K2TeO3 (space group #147); DFT-HSE06; complexity factor of the holes in HSE06 1.0; hole mass in HSE06, in the lightest direction 1.69 mₑ; hole mass in HSE06, in the heaviest direction 5.60 mₑ; least vertical distance from the holes' band to the next, near its edge, in HSE06 0.25 eV; assured complexity factor of the holes in HSE06 1.0; assured density-of-states mass of the holes in HSE06 2.84 mₑ
SrLaMgRuO6 (space group #7); DFT-HSE06 (remark: without spin-orbit coupling); complexity factor of the holes in HSE06 1.8; hole mass in HSE06, in the lightest direction 2.28 mₑ; least vertical distance from the holes' band to the next, near its edge, in HSE06 0.11 eV; assured complexity factor of the holes in HSE06 1.7; assured density-of-states mass of the holes in HSE06 4.20 mₑ
Cd2ZnO3 (space group Imm2); DFT-HSE06; complexity factor of the holes in HSE06 1.6; hole mass in HSE06, in the lightest direction 1.43 mₑ; hole mass in HSE06, in the heaviest direction 2.01 mₑ; least vertical distance from the holes' band to the next, near its edge, in HSE06 0.01 eV; assured complexity factor of the holes in HSE06 1.6; assured density-of-states mass of the holes in HSE06 2.32 mₑ
Ba2AuTaO6 (space group P21/m); DFT-HSE06; complexity factor of the holes in HSE06 3.3; hole mass in HSE06, in the lightest direction 0.83 mₑ; hole mass in HSE06, in the heaviest direction 7.75 mₑ; least vertical distance from the holes' band to the next, near its edge, in HSE06 0.00 eV; assured complexity factor of the holes in HSE06 1.8; assured density-of-states mass of the holes in HSE06 2.39 mₑ
chalcopyrite AgAlS2 (space group I-42d); DFT-HSE06; complexity factor of the holes in HSE06 5.2; hole mass in HSE06, in the lightest direction 1.72 mₑ; hole mass in HSE06, in the heaviest direction 2.83 mₑ; least vertical distance from the holes' band to the next, near its edge, in HSE06 0.25 eV; assured complexity factor of the holes in HSE06 1.2; assured density-of-states mass of the holes in HSE06 2.21 mₑ
Hg3SbBr2Cl (space group #6), carriers: both; DFT-HSE06; complexity factor of the holes in HSE06 3.9; assured complexity factor of the holes in HSE06 3.9; least vertical distance from the holes' band to the next, near its edge, in HSE06 0.56 eV; mean mass of the heavier carrier in HSE06 0.237 mₑ
laurite (RuS2); DFT-HSE06; complexity factor of the holes in HSE06 7.8; hole mass in HSE06, in the lightest direction 2.34 mₑ; hole mass in HSE06, in the heaviest direction 2.34 mₑ; least vertical distance from the holes' band to the next, near its edge, in HSE06 0.00 eV; assured complexity factor of the holes in HSE06 4.6; assured density-of-states mass of the holes in HSE06 6.38 mₑ
magnesium gold indium selenide (MgAuInSe3) (space group #8); DFT-HSE06; complexity factor of the holes in HSE06 5.6; hole mass in HSE06, in the lightest direction 0.23 mₑ; hole mass in HSE06, in the heaviest direction 20.94 mₑ; least vertical distance from the holes' band to the next, near its edge, in HSE06 0.42 eV; assured complexity factor of the holes in HSE06 4.2; assured density-of-states mass of the holes in HSE06 1.68 mₑ